DFT results

Crystal, Symmetry, Case, Theory, Remark, Formation energy [eV]
YPtSi, Pnma, "neutral interstitial Y (Y_{i}), relative to the pure elements, supercell of 24 atoms", HSE06, doubtful: it includes the strain energy of another functional's geometry, 4.94
FeCoPt2, I4/mmm, "neutral B interstitial (B_{i}), relative to the pure elements, supercell of 32 atoms", PET-OMat-S (machine-learned potential), -, 0.45
Cd4Zn2Se5Te, P3m1, "neutral Zn-on-Cd antisite (site 3 of 4), 36-atom cell, from the pure elements", rev-vdW-DF2, doubtful: it includes the strain energy of another functional's geometry, -0.34
MgNi9Sb2, P4/mmm, "neutral missing Sb atom (v_{Sb}), relative to the pure elements, supercell of 48 atoms", PBEsol, -, 3.32
ikunolite (Bi4S3), R-3m, "neutral missing Bi atom (v_{Bi}) (6-fold site), 28-atom host supercell, Bi-rich regime", LDA, doubtful: it includes the strain energy of another functional's geometry, 1.52
YRh2Bi2, Pmmn, "neutral interstitial Bi (Bi_{i}), relative to the pure elements, supercell of 30 atoms", PET-MAD-S 1.6 (machine-learned potential), -, 2.00
BaSrSi, F-43m, "neutral missing Si atom (v_{Si}), relative to the pure elements, supercell of 24 atoms", MACE-MPA-0 (machine-learned potential), -, 1.31
Mg3InAlO6, R3m, "neutral interstitial Mg (Mg_{i}), relative to the pure elements, supercell of 33 atoms", WC, doubtful: it includes the strain energy of another functional's geometry, 2.02
Hf2TaNb3C6, P-3m1, "neutral Ta-on-Hf antisite defect (Ta_{Hf}), relative to the pure elements, supercell of 36 atoms", AM05, doubtful: it includes the strain energy of another functional's geometry, 0.94
Si4GeSn3, Pmm2, "neutral missing Si atom (v_{Si}) (site 3 of 3), relative to the pure elements, supercell of 32 atoms", HSE06, doubtful: it includes the strain energy of another functional's geometry, 2.39
AlPS2Se2, P222, "neutral S vacancy, 24-atom cell, from the pure elements", MACE-MPA-0 (machine-learned potential), doubtful: it includes the strain energy of another functional's geometry, 1.68
SnGe4O9, C2, "neutral Sn-on-Ge antisite defect (Sn_{Ge}) (site 1 of 3), relative to the pure elements, supercell of 28 atoms", r2SCAN, -, 0.35
PdSnS, P2_13, "neutral missing S atom (v_{S}), relative to the pure elements, supercell of 24 atoms", HSE06, doubtful: it includes the strain energy of another functional's geometry, 1.80
SnGe11, R3, "neutral missing Sn atom (v_{Sn}), 48-atom host supercell, Sn-rich regime", PBEsol, -, 2.15
Si7Ge2Sn5, Cm, "neutral missing Ge atom (v_{Ge}) (next to 1 Si and 3 Sn), relative to the pure elements, supercell of 42 atoms", MS2, doubtful: it includes the strain energy of another functional's geometry, 1.66
TiNbW2Al12, Pmmm, "neutral Nb-on-W antisite, 32-atom cell, from the pure elements", HSE06, doubtful: it includes the strain energy of another functional's geometry, -1.62
ZrWMo2S8, P3m1, "neutral Mo vacancy (site 1 of 2), 36-atom cell, from the pure elements", OFR2, doubtful: it includes the strain energy of another functional's geometry, 5.85
K4CdBi2, R-3m, "neutral missing Bi atom (v_{Bi}), relative to the pure elements, supercell of 28 atoms", PBEsol, -, 1.62
LaYSc2O6, Pmn2_1, "neutral missing O atom (v_{O}) (site 4 of 4), relative to the pure elements, supercell of 40 atoms", SevenNet-l3i5+D3(BJ) (machine-learned potential), -, 7.50
Zr2Ti3Al, P-62c, "neutral Al-on-Zr antisite defect (Al_{Zr}), relative to the pure elements, supercell of 36 atoms", r2SCAN, -, -0.14
Ba4Ag2Ga, R-3m, "neutral missing Ba atom (v_{Ba}) (5-fold site), relative to the pure elements, supercell of 28 atoms", r2SCAN, -, 1.44
BaAuSb, P6_3/mmc, "neutral Au-on-Sb antisite defect (Au_{Sb}), relative to the pure elements, supercell of 24 atoms", AM05, doubtful: it includes the strain energy of another functional's geometry, 1.14
BaCuBiTe3, P-1, "neutral missing Bi atom (v_{Bi}), relative to the pure elements, supercell of 36 atoms", PET-OMat-S+D3(BJ) (machine-learned potential), -, 1.87
AuCu3, Pmmm, "neutral Au-on-Cu antisite defect (Au_{Cu}) (next to 4 Au and 8 Cu), 32-atom host supercell, Au-rich regime", PBEsol, -, 0.14
La8Sn5P, I-4, "neutral interstitial Sn (Sn_{i}), relative to the pure elements, supercell of 28 atoms", r2SCAN+SOC, doubtful: it includes the strain energy of another functional's geometry, 1.07
Cd2HgZn2S5, Cm, "neutral Hg-on-Zn antisite defect (Hg_{Zn}) (site 2 of 2), relative to the pure elements, supercell of 30 atoms", PBEsol+D3, doubtful: it includes the strain energy of another functional's geometry, 0.84
Rh3NiAl4, P4/mmm, "neutral Rh-on-Al antisite (8-fold site), 32-atom cell, from the pure elements", PET-OMat-S (machine-learned potential), -, 2.79
RbCd4P2As, R-3m, "neutral P vacancy, 32-atom cell, from the pure elements", HSE06, doubtful: it includes the strain energy of another functional's geometry, 1.80
InGaAl2N4, P-42c, "neutral missing Al atom (v_{Al}) (site 1 of 2), relative to the pure elements, supercell of 32 atoms", PET-OMat-S (machine-learned potential), -, 9.06
SnGeSeTe, Pm, "neutral Se-on-Te antisite defect (Se_{Te}), relative to the pure elements, supercell of 32 atoms", r2SCAN, doubtful: it includes the strain energy of another functional's geometry, -0.34
Y3Au2Ga, P4/mmm, "neutral Y interstitial, 24-atom cell, from the pure elements", r2SCAN, -, 4.05
Cd2Hg4STe5, P3m1, "neutral S-on-Te antisite defect (S_{Te}) (site 5 of 5), relative to the pure elements, supercell of 36 atoms", HSE06, doubtful: it includes the strain energy of another functional's geometry, 0.30